Calculated properties

Task: estimate the LDA result for orthorhombic Ba<sub>2</sub>BiTaO<sub>6</sub> (Amm2) (initial symmetry: Cm (No. 8)) (remark: doubtful: it includes the strain energy of another functional's geometry).
Answer: energy difference ΔE with respect to the Amm2 phase 0.02 meV per atom

Q: What does MACE-MPA-0 (machine-learned potential) give for rhombohedral WMo (R-3m)?
A: The cell volume per atom is 16.3 Å^3/atom.

Q: What does GGA-PBEsol give for tetragonal KMgScN<sub>2</sub> (P-4m2) (uniaxially strained by +1.6% along [001])?
A: The computed smallest direct gap is 2.362 eV.

Q: What does SevenNet-0 (machine-learned potential) give for trigonal Ag<sub>5</sub>InAsO<sub>6</sub> (P312)?
A: The incompressibility is 114 GPa.

Q: What does PET-OMAD-S (machine-learned potential) give for trigonal TaNbN (P31m)?
A: The formation energy from the elements is -1.08 eV/atom.

Q: What does r²SCAN give for monoclinic ZrTi<sub>5</sub>C<sub>2</sub>N<sub>2</sub> (C2)?
A: The near-Fermi-level density of states (DOS, window half-width ≈ 0.2 eV) is 0.738 states/eV per atom.

Q: What does GGA-PBE give for monoclinic WTiSi<sub>2</sub> (Pm) (remark: doubtful: it includes the strain energy of another functional's geometry)?
A: The formation energy from the elements is -0.37 eV/atom.

Task: estimate the mBJ result for tetragonal SrTi<sub>2</sub>SnO<sub>6</sub> (P4/mmm).
Answer: directionally averaged hole effective mass (harmonic mean) 0.531 m_0

Q: What does MACE-MPA-0 (machine-learned potential) give for rhombohedral KLiNb<sub>2</sub>O<sub>6</sub> (R3) (ε<sub>biax</sub> = -2% in the (0001) plane)?
A: The strain-induced change in total energy is 8.297 meV per atom and the avg. in-plane stress (+ = tension) is -4.373 GPa.

Task: estimate the GGA-PBE result for monoclinic Si<sub>3</sub>Ge<sub>3</sub>N<sub>8</sub> (Pm) ((001) biaxial strain, ε<sub>∥</sub> = +1%, ε<sub>⊥</sub> = 0).
Answer: mean nearest-neighbor separation 1.781 Å, d<sub>min</sub>(Ge–first shell) 1.834 Å and longest Ge bond length in the first coordination shell 1.881 Å

Task: estimate the GGA-PBEsol result for MgZnSSe (P3m1).
Answer: elastic modulus C<sub>33</sub> 103.4 GPa, elastic modulus C<sub>44</sub> 18.04 GPa, Poisson's ratio from the Hill-averaged bulk and shear moduli 0.339, longitudinal sound velocity v<sub>l</sub> (polycrystalline) 4.956 km/s, aggregate shear-wave velocity V<sub>S</sub> 2.446 km/s and Debye temperature from elastic constants 289.6 K

Task: estimate the GGA-PBE result for orthorhombic ZrWTi<sub>2</sub>O<sub>8</sub> (Pmmm).
Answer: cell volume per atom 11.6 Å^3/atom